- Zn4SSe2Te (R3m, no. 160), (11-20) slab, 10.0 Å thick: vdW-DF3-opt2 valence band maximum below the vacuum level 5.58 eV
- Cs2NaTiCl6, film with its surfaces parallel to the (110) planes, approx. thickness 11 Å, F instead of the outermost Cl: r2SCAN valence band maximum below the vacuum level 3.79 eV
- Ca2CdI6 (P-31m, no. 162), nanosheet, 4 monolayers: r2SCAN+D3(BJ) (remark: doubtful: the cell may not be fully relaxed) valence band maximum below the vacuum level 6.84 eV
- MgSnGe2O6 (R3), sheet, 3 layers: vdW-DF2 (remark: doubtful) valence band maximum below the vacuum level 5.38 eV